Computed values

| crystal | case | functional | remark | intrinsic coercive field from the path's steepest slope (forward) [MV/cm] | intrinsic coercive field from the path's steepest slope (backward) [MV/cm] |
|---|---|---|---|---|---|
| wurtzite AlN with 25% Sc on the cation sublattice | Al36Sc12N48 SQS (one configuration), (0001) film strained biaxially by 0%, homogeneous +P to -P or reverse switching through the layered hexagonal structure | r2SCAN | the same calculation in r2SCAN+rVV10 missed its lab check; real films switch at far lower fields | 27.8 | 27.3 |
| polar orthorhombic (Pca21) ZrO2 | (001) film at -2% biaxial strain, uniform polarization reversal with oxygen crossing the cation planes, through Pbcm | r2SCAN | the same calculation in r2SCAN+rVV10 missed its lab check; real films switch at far lower fields | 14.4 | 14.4 |